r2SCAN meta-GGA run on MnCo3Ge2 in Pmma finished: density = 8.67 g/cm³, energy above competing phases = 182 meV/atom, cohesive energy = 4.23 eV/atom, states at Fermi level = 0.47 per eV per atom
r2SCAN meta-GGA run on Pb2MgO5 in Cmcm, orthorhombic finished: density = 7.40 g/cm³, energy above competing phases = 48 meV/atom, cohesive energy = 4.13 eV/atom
r2SCAN meta-GGA run on ZnNiAl4O8 in F-43m finished: density = 4.53 g/cm³, energy above competing phases = 35 meV/atom, cohesive energy = 5.85 eV/atom
r2SCAN meta-GGA run on Ba6Ga5N in R-3c, rhombohedral finished: density = 5.21 g/cm³, energy above competing phases = -36 meV/atom, cohesive energy = 3.17 eV/atom, states at Fermi level = 0.55 per eV per atom; vs experiment: density 5.21 g/cm³ (trigonal, calculated from X-ray cell)
r²SCAN+rVV10 run on wurtzite MgTe in P63mc, hexagonal finished: density = 3.77 g/cm³, energy above competing phases = -494 meV/atom, cohesive energy = 3.18 eV/atom; vs experiment: density 3.85 g/cm³ (wurtzite); MgTe (phase not stated): cohesive energy 132 kcal/mol, or 2.86 eV per atom (four-coordinate structure)
r2SCAN meta-GGA run on RuBe2Zn in P4/mmm, tetragonal finished: density = 7.24 g/cm³, energy above competing phases = 84 meV/atom, cohesive energy = 4.10 eV/atom, states at Fermi level = 0.29 per eV per atom
r2SCAN meta-GGA run on YPdZn in Pnma, orthorhombic finished: density = 7.44 g/cm³, energy above competing phases = -40 meV/atom, cohesive energy = 4.00 eV/atom, states at Fermi level = 0.47 per eV per atom
r²SCAN+U+rVV10 run on β-Cu2V2O7 finished: density = 3.92 g/cm³, energy above competing phases = 14 meV/atom; vs experiment: density 3.869 g/cm³ (β (ziesite), calculated from X-ray cell)
r2SCAN meta-GGA run on rock-salt CaSe in Fm-3m finished: density = 3.78 g/cm³, energy above competing phases = -388 meV/atom, cohesive energy = 4.63 eV/atom; vs experiment: density 3.82 g/cm³, cohesive energy 776 kJ/mol (heats of formation)
r2SCAN meta-GGA run on Ag8Mg3PdGa4F28 in P1 finished: density = 5.34 g/cm³, energy above competing phases = 7 meV/atom, cohesive energy = 3.93 eV/atom
r2SCAN meta-GGA run on Heusler Pd2MnSb in Fm-3m finished: density = 9.66 g/cm³, energy above competing phases = 40 meV/atom, cohesive energy = 3.93 eV/atom, states at Fermi level = 0.33 per eV per atom
r²SCAN+rVV10 run on HgIn2Se3 in Pmma, orthorhombic finished: density = 5.93 g/cm³, energy above competing phases = 147 meV/atom, cohesive energy = 2.76 eV/atom